Formula & Space group & Functional & Real part ε$_1$ of the complex permittivity for 633 nm light & Imaginary relative permittivity (2nk) at 633 nm \\
\hline
NaCu4As2 & R-3m & DFT-r2SCAN & 8.9 & 8.5 \\
Sr$_3$Re$_2$O$_9$ (strontium rhenium oxide) & R$\bar{3}$m, no. 166 & DFT-r2SCAN & 1.5 & 0.09 \\
Sc3CuGa2 & P4/mmm & DFT-r2SCAN & 1.8 & 24 \\
SrRhZn2 & Cmcm & DFT-r2SCAN & -8.0 & 16 \\
CuInTiSe2S & Cmcm & DFT-r2SCAN & 2.7 & 15 \\
CuPtAsS$_2$ & Cmc2$_1$, no. 36 & DFT-r2SCAN & 9.1 & 15 \\
Mg$_2$CuIn$_3$ intermetallic & Cmcm, no. 63 & DFT-r2SCAN & -29 & 23 \\
ZrNiRhCu intermetallic & Pmmm, no. 47 & DFT-r2SCAN & 15 & 47 \\
Ta$_2$MoB$_2$ (tantalum molybdenum boride) & P4/mbm, no. 127 & DFT-r2SCAN & 3.4 & 25 \\
Y$_3$NiIn$_2$Ga$_3$ intermetallic & P$\bar{6}$2m, no. 189 & DFT-r2SCAN & 3.4 & 19 \\
Ca$_2$Zn$_5$Si$_3$ (calcium zinc silicide) & P$\bar{4}$m2, no. 115 & DFT-r2SCAN & -0.98 & 24 \\
TiPdZnAl & F-43m & DFT-r2SCAN & 0.61 & 15 \\